Simulation summary

rev-vdW-DF2 run on Co(iPr-amd)2 adsorbed on Si-terminated CoSi2(111) precovered with 6.1 Co per nm², 1.49 nm² cell, iPr-amd: N,N'-diisopropylacetamidinate (remark: the program warned about an electronic state) finished: minimum bond length from adsorbed-species cobalt to surface silicon = 2.24 Å, shortest Co(adsorbate)–Co(surface) bond length = 2.38 Å, minimum bond length from adsorbed-species nitrogen to surface cobalt = 1.94 Å, minimum bond length from adsorbed-species nitrogen to surface silicon = 1.94 Å, longest C–C bond in the adsorbed species = 1.54 Å, longest carbon-nitrogen bond length in the adsorbate = 1.51 Å